Computed values

r²SCAN gives V_Se–P_Se in 2H-tungsten diselenide (2H polytype, experimental lattice constants, charge state -1) (remark: such values missed their lab check, which had only other elements) an initial-state Se 3d binding-energy shift from the perfect crystal (one atom 5.5 Å from the defect's centre) of -0.38 eV.